a (010)-oriented Ga2CuAsSe2 surface (Cmc21, No. 36) (t_film = 3.4 Å) was studied in HSE06, where its calculated E_g^dir equals 2.457 eV.

A (110) thin film of AuBa2Sb (roughly 12 angstroms thick, using the ordered phase's crystallographic axes, outermost antimony atoms replaced by phosphorus) was studied in MS0, where its calculated E_g^dir equals 0.817 eV.

Within r2SCAN+D3(BJ), a (010)-oriented Ga5PAs3Sb surface (Imm2, No. 44) (t_film = 4.0 Å) is found to have a calculated E_g^dir of 1.256 eV.

Within HSE06, Zn4MgSe4Te (Cm, No. 8) is found to have a calculated E_g^dir of 2.164 eV.

Within HSE06, AgRaSF (P4/nmm, No. 129) is found to have a calculated E_g^dir of 2.250 eV.

An ultrathin sheet of ytterbium oxybromide (P4/nmm, No. 129) (thickness of 2 layers) was studied in r2SCAN+D3(BJ) (remark: 4f levels left out), where its calculated E_g^dir equals 5.101 eV.

a (100)-oriented RuSrPF surface (P4/nmm, No. 129) (t_film = 4.0 Å) was studied in r2SCAN, where its calculated E_g^dir equals 0.227 eV.

A sheet of CaBi2S4 (R-3m) (1 layer) was studied in rVV10, where its calculated E_g^dir equals 1.859 eV.

Within HSE06, lutetium niobate (C2/m, No. 12) is found to have a calculated E_g^dir of 5.448 eV.

a (11-20)-oriented ScYCSe surface (R3m, No. 160) (t_film = 7.1 Å) was studied in GW (G₀W₀@r2SCAN), where its calculated E_g^dir equals 2.108 eV.

a (110)-oriented AgBaAsTe3 surface (P21/m, No. 11) (t_film = 11.6 Å) was studied in HSE06, where its calculated E_g^dir equals 1.618 eV.

Within GW (G₀W₀@PBE), a (010) thin film of IrAsTe (about 12 Å thick, with sulfur in place of the outermost tellurium) is found to have a calculated E_g^dir of 1.223 eV.

a (010)-oriented Al2GaSb3 surface (Cc, No. 9) (t_film = 6.5 Å) was studied in HSE06, where its calculated E_g^dir equals 0.743 eV.

WSnCdO6 (P42nm, No. 102) was studied in HSE06, where its calculated E_g^dir equals 3.684 eV.

Mg2HgZnTe4 (P3m1) was studied in HSE06, where its calculated E_g^dir equals 1.353 eV.

Within HISS+SOC, a (110)-oriented AuLaSrGe surface (F-43m, No. 216) (t_film = 5.3 Å) is found to have a calculated E_g^dir of 0.982 eV.

Within HSE06, a (100)-oriented Al3PAs2 surface (C2, No. 5) (t_film = 11.9 Å) is found to have a calculated E_g^dir of 1.731 eV.

Within HISS+SOC, SnFr2I4 (I4/mmm, No. 139) is found to have a calculated E_g^dir of 1.244 eV and a harmonic average of the effective mass of holes over crystal directions of 0.145 mₑ.

a (11-20)-oriented PtBaTeO6 surface (P312, No. 149) (t_film = 5.3 Å) was studied in HSE06 (remark: doubtful: the cells may differ in a second way, such as a distortion that only some of them made, so their differences needn't come from the stated change), where its calculated E_g^dir equals 1.563 eV.

Within HISS, a (100)-oriented barium zincate surface (Pna21, No. 33) (t_film = 12.6 Å) is found to have a calculated E_g^dir of 3.513 eV.

a (100)-oriented RuCs2O2Cl4 surface (I4/mmm, No. 139) (t_film = 14.5 Å) was studied in HISS+SOC, where its calculated E_g^dir equals 3.744 eV.

a (010)-oriented ordered LaP0.2As0.8 surface (Immm, No. 71) (t_film = 6.1 Å) was studied in vdW-DF3-opt1 (remark: doubtful: the gap is so narrow that the bands may be crossed or inverted), where its calculated E_g^dir equals 0.050 eV.

Within HISS, an ultrathin sheet of Bi5SbS2Te7 (Cm, No. 8) (layer number N = 1) is found to have a calculated E_g^dir of 1.616 eV and a harmonic average of the effective mass of holes over crystal directions of 0.531 mₑ.

Within mTASK, BaSO4 (Pnma) is found to have a calculated E_g^dir of 9.504 eV.